Simulation summary

At the LDA level, Ir1 Nb1 Pb1 (F4̄3m) shows a lowest optical phonon at the zone centre (negative if imaginary) of 159.4 cm⁻¹.
At the HSE06 level, YNi2GeP (I4mm) shows a density of states within about 0.2 eV of the Fermi level of 0.324 states/eV per atom.